Simulation summary

Q: What does HSEsol give for Ti<sub>2</sub>MoC<sub>3</sub> [Pnma]?
A: The DOS within ~0.4 eV of E<sub>F</sub> is 0.263 states/eV per atom.

Task: estimate the DFT-r2SCAN result for a neutral fluorine vacancy in manganese(II) fluorosulfate (MnS<sub>2</sub>O<sub>6</sub>F<sub>2</sub>) [P-3] (cell size N<sub>atoms</sub> = 33) (remark: doubtful: the result may have an error that comes from the set-up or the analysis).
Answer: largest local magnetic moment (spin contribution) 4.233 μB